DFT results

formula & space group & case & method & remark & A_iso(³¹P) [MHz] & dipolar ³¹P hyperfine coupling T (A∥ = A_iso + 2T) [MHz] \\
\hline
zinc-blende GaP & F-43m & Ru on Ga's site, charge -1, spin 1, about C3v symmetry, nucleus: P with 4 Ga at 2.35 to 2.37 Å, 5.95 Å from the atom with the most spin, mean of 6 alike & DD-PBE0 on HSE06 geometries & the ground state is unsure; the isotropic part lacks core polarization & 39.0 & 3.70 \\
zinc blende InP & F-43m & gallium substituting for phosphorus, charge +3, spin 1/2, about Cs symmetry, nucleus: P with 4 In at 2.51 to 2.58 Å, 4.52 Å from the atom with the most spin, mean of 2 alike & PBEsol on HSE06 geometries & this charge is never the stable one; the isotropic part lacks core polarization; in a test radical the isotropic part was over 25% off the all-electron value & 34.9 & 16.5 \\